DFT results

Interstitial oxygen diffusion in Cu (copper) [No. 225] was studied in PBEsol on rescaled r²SCAN geometries (remark: the same calculation in r2SCAN missed its lab check on diffusivities), where its migration barrier for diffusion in three dimensions (without zero-point energy) equals 0.60 eV and its migration barrier for diffusion in three dimensions (with zero-point energy from r2SCAN) equals 0.59 eV. Interstitial fluorine diffusion in NiAl (nickel monoaluminide) [No. 221] was studied in r²SCAN+rVV10 on rescaled r²SCAN geometries (remark: not checked against measurements), where its migration barrier for diffusion in three dimensions (without zero-point energy) equals 0.34 eV and its migration barrier for diffusion in three dimensions (with zero-point energy from r2SCAN) equals 0.33 eV. Within RPBE on rescaled r²SCAN geometries, N migration by the interstitial mechanism in TiAl [P4/mmm] (remark: not checked against measurements; run without spin, though r2SCAN would give the crystal moments; reaching this path from the most stable site may cost more) is found to have a migration barrier for diffusion in three dimensions (without zero-point energy) of 2.21 eV and a migration barrier for diffusion in three dimensions (with zero-point energy from r2SCAN) of 2.18 eV. Within PBEsol on rescaled RPBE geometries, interstitial nitrogen diffusion in Fe (iron) [No. 229] (ferromagnetic) (remark: the same calculation in RPBE missed its lab check on diffusivities) is found to have a migration barrier for diffusion in three dimensions (without zero-point energy) of 0.66 eV and a migration barrier for diffusion in three dimensions (with zero-point energy from RPBE) of 0.64 eV. Within PBEsol on rescaled r²SCAN geometries, interstitial carbon diffusion in Ru (ruthenium) [No. 194] (remark: the same calculation in r2SCAN missed its lab check on diffusivities) is found to have a migration barrier for diffusion in three dimensions (without zero-point energy) of 1.70 eV and a migration barrier for diffusion in three dimensions (with zero-point energy from r2SCAN) of 1.68 eV. Within r²SCAN+rVV10 on rescaled r²SCAN geometries, interstitial oxygen diffusion in Os (osmium) [No. 194] (remark: the same calculation in r2SCAN missed its lab check on diffusivities; reaching this path from the most stable site may cost more) is found to have a migration barrier for diffusion in three dimensions (without zero-point energy) of 2.33 eV and a migration barrier for diffusion in three dimensions (with zero-point energy from r2SCAN) of 2.29 eV. Interstitial hydrogen diffusion in W (tungsten) [No. 223] was studied in r2SCAN (remark: this method missed its lab check on activation energies), where its migration barrier for diffusion in three dimensions (without zero-point energy) equals 0.28 eV and its migration barrier for diffusion in three dimensions (with zero-point energy) equals 0.27 eV.